Computed values

* amorphous phase of In-Ga-Zn-O with 1:3:2 cation stoichiometry, O atom (bonded to 1 In and 2 Ga; 3.65 Å from the defect) at interstitial H (charge +1; as a hydroxyl; nearest metals Ga at 2.5 Å, In at 2.6 Å, Zn at 2.7 Å, Ga at 2.9 Å and Ga at 3.3 Å): r2SCAN meta-GGA (remark: not checked against measurements; a learned potential made the glass; without the cell's charged background, about 0.2 eV higher per unit of positive charge; with the core hole its sign may differ) O 1s BE shift (initial state only) vs. mean O BE of the defect-free film 0.09 eV, initial-state O 1s core-level binding energy shift relative to the same atom in the defect-free structure 0.13 eV
* amorphous InGaZnO4 (cooled at 3 K/ps), O atom (bonded to 2 In and 1 Ga; 3.28 Å from the defect) at an O vacancy holding one H (charge -1; as H on metal; the missing O was bonded to 3 In; nearest metals In at 1.9 Å, In at 1.9 Å, In at 2.0 Å, Zn at 2.9 Å and Ga at 3.5 Å): r2SCAN meta-GGA (remark: not checked against measurements; a learned potential made the glass; metals trap two of the electrons, and in HSE06 such forms are almost never as stable as charge +1; includes a lasting rearrangement of the glass; without the cell's charged background, about 0.2 eV higher per unit of positive charge; with the core hole its sign may differ) O 1s BE shift (initial state only) vs. mean O BE of the defect-free film -0.15 eV, initial-state O 1s core-level binding energy shift relative to the same atom in the defect-free structure -0.05 eV
* amorphous phase of In-Ga-Zn-O with 10:1:1 cation stoichiometry, O atom (bonded to 3 In; 3.77 Å from the defect) at interstitial H (charge -1; as a hydroxyl; nearest metals In at 2.6 Å, Ga at 2.7 Å, In at 2.7 Å, In at 2.7 Å and In at 2.8 Å): r2SCAN meta-GGA (remark: not checked against measurements; a learned potential made the glass; it may ionize in a larger cell; metals trap two of the electrons, and in HSE06 such forms are almost never as stable as charge +1; without the cell's charged background, about 0.2 eV higher per unit of positive charge; with the core hole its sign may differ) O 1s BE shift (initial state only) vs. mean O BE of the defect-free film -0.56 eV, initial-state O 1s core-level binding energy shift relative to the same atom in the defect-free structure 0.03 eV
* amorphous In-Ga-Zn oxide (In:Ga:Zn = 3:1:2), O atom (bonded to 2 In and 2 Zn; 2.98 Å from the defect) at interstitial H (charge -1; as H on metal; nearest metals Zn at 1.6 Å, In at 2.1 Å, Zn at 2.6 Å, Zn at 2.7 Å and Zn at 3.1 Å): r2SCAN meta-GGA (remark: not checked against measurements; a learned potential made the glass; usually not the lowest form at this charge; without the cell's charged background, about 0.2 eV higher per unit of positive charge; with the core hole its sign may differ) O 1s BE shift (initial state only) vs. mean O BE of the defect-free film 0.23 eV, initial-state O 1s core-level binding energy shift relative to the same atom in the defect-free structure 0.10 eV
* amorphous In-Ga-Zn oxide (In:Ga:Zn = 2:1:3), O atom (bonded to 1 In, 1 Ga and 2 Zn; 3.14 Å from the defect) at interstitial H (charge -1; as H on metal; nearest metals Ga at 1.6 Å, Ga at 2.0 Å, Zn at 2.6 Å, Zn at 3.1 Å and In at 3.3 Å): r2SCAN meta-GGA (remark: not checked against measurements; a learned potential made the glass; usually not the lowest form at this charge; without the cell's charged background, about 0.2 eV higher per unit of positive charge; with the core hole its sign may differ) O 1s BE shift (initial state only) vs. mean O BE of the defect-free film 0.18 eV, initial-state O 1s core-level binding energy shift relative to the same atom in the defect-free structure 0.06 eV
* amorphous In-Zn oxide (In:Zn = 1:1), O atom (bonded to 4 In; 3.69 Å from the defect) at an O vacancy holding two H (charge 0; as two H on metals; the missing O was bonded to 3 In and 1 Zn; nearest metals Zn at 1.9 Å, In at 2.1 Å, In at 2.2 Å, In at 2.7 Å and Zn at 3.2 Å): r2SCAN meta-GGA (remark: not checked against measurements; a learned potential made the glass; with the core hole its sign may differ) O 1s BE shift (initial state only) vs. mean O BE of the defect-free film -0.08 eV, initial-state O 1s core-level binding energy shift relative to the same atom in the defect-free structure 0.01 eV
* amorphous phase of In-Ga-Zn-O with 2:3:1 cation stoichiometry, O atom (bonded to 3 In and 1 Zn; 3.11 Å from the defect) at interstitial H (charge +1; as a hydroxyl; nearest metals Ga at 2.6 Å, In at 2.6 Å, Ga at 2.7 Å, In at 2.8 Å and In at 3.0 Å): r2SCAN meta-GGA (remark: not checked against measurements; a learned potential made the glass; without the cell's charged background, about 0.2 eV higher per unit of positive charge; with the core hole its sign may differ) O 1s BE shift (initial state only) vs. mean O BE of the defect-free film -0.17 eV, initial-state O 1s core-level binding energy shift relative to the same atom in the defect-free structure 0.14 eV
* amorphous In-Ga-Zn oxide (In:Ga:Zn = 5:1:6), O atom (bonded to 2 Ga and 1 Zn; 2.92 Å from the defect) at an O vacancy (charge +2; the missing O was bonded to 2 In and 2 Zn; nearest metals Zn at 1.9 Å, In at 2.2 Å, In at 2.3 Å, Zn at 2.6 Å and Ga at 3.2 Å): r2SCAN meta-GGA (remark: not checked against measurements; a learned potential made the glass; without the cell's charged background, about 0.2 eV higher per unit of positive charge; with the core hole its sign may differ) O 1s BE shift (initial state only) vs. mean O BE of the defect-free film 0.23 eV, initial-state O 1s core-level binding energy shift relative to the same atom in the defect-free structure 0.23 eV
* amorphous phase of In-Ga-Zn-O with 2:1:2 cation stoichiometry, O atom (bonded to 1 In and 3 Zn; 3.22 Å from the defect) at an O vacancy (charge 0; the missing O was bonded to 2 In and 2 Zn; nearest metals Zn at 1.6 Å, Zn at 1.7 Å, In at 1.9 Å, In at 2.6 Å and Ga at 3.4 Å): r2SCAN meta-GGA (remark: not checked against measurements; a learned potential made the glass; with the core hole its sign may differ) O 1s BE shift (initial state only) vs. mean O BE of the defect-free film -0.22 eV, initial-state O 1s core-level binding energy shift relative to the same atom in the defect-free structure -0.10 eV
* amorphous phase of In-Ga-Zn-O with 3:1:1 cation stoichiometry, O atom (bonded to 2 In and 2 Ga; 3.05 Å from the defect) at an O vacancy (charge 0; the missing O was bonded to 1 In and 2 Ga; nearest metals Ga at 1.6 Å, In at 1.7 Å, Ga at 2.4 Å, Zn at 2.6 Å and In at 3.4 Å): r2SCAN meta-GGA (remark: not checked against measurements; a learned potential made the glass; with the core hole its sign may differ) O 1s BE shift (initial state only) vs. mean O BE of the defect-free film 0.33 eV, initial-state O 1s core-level binding energy shift relative to the same atom in the defect-free structure -0.23 eV
* amorphous phase of In-Ga-Zn-O with 1:3:6 cation stoichiometry, O atom (bonded to 1 In, 1 Ga and 2 Zn; 2.92 Å from the defect) at an O vacancy holding one H (charge -1; as H on metal; the missing O was bonded to 1 In, 1 Ga and 2 Zn; nearest metals Ga at 1.9 Å, Zn at 2.0 Å, Zn at 2.3 Å, In at 2.9 Å and Zn at 3.5 Å): r2SCAN meta-GGA (remark: not checked against measurements; a learned potential made the glass; it may ionize in a larger cell; metals trap two of the electrons, and in HSE06 such forms are almost never as stable as charge +1; without the cell's charged background, about 0.2 eV higher per unit of positive charge; with the core hole its sign may differ) O 1s BE shift (initial state only) vs. mean O BE of the defect-free film 0.64 eV, initial-state O 1s core-level binding energy shift relative to the same atom in the defect-free structure 0.12 eV
* amorphous ternary oxide containing gallium and zinc in a mole ratio of 5 to 1, O atom (bonded to 2 Ga and 1 Zn; 3.77 Å from the defect) at an O vacancy holding two H (charge +2; as one H on metal and a hydroxyl; the missing O was bonded to 3 Ga; nearest metals Ga at 1.8 Å, Ga at 1.9 Å, Ga at 2.2 Å, Ga at 3.4 Å and Ga at 3.7 Å): r2SCAN meta-GGA (remark: not checked against measurements; a learned potential made the glass; without the cell's charged background, about 0.2 eV higher per unit of positive charge; with the core hole its sign may differ) O 1s BE shift (initial state only) vs. mean O BE of the defect-free film 0.23 eV, initial-state O 1s core-level binding energy shift relative to the same atom in the defect-free structure 0.05 eV